{"compound": "rhodium", "space_group": "Fm3̄m, #225", "system": "randomly distributed substitutional S on Rh sites, defect-to-lattice-site ratio 5.8:100", "method": "LDA on PBEsol geometries", "remark": "many defects may have changed form on relaxing", "density of states at the Fermi level [states/(eV atom)]": 1.2}
{"compound": "nickel monoaluminide", "space_group": "Pm3̄m, #221", "system": "randomly distributed substitutional Ge on Al sites, Al-site fraction 12%, overall site fraction 6.1/100", "method": "r2SCAN on PBEsol geometries", "density of states at the Fermi level [states/(eV atom)]": 0.37}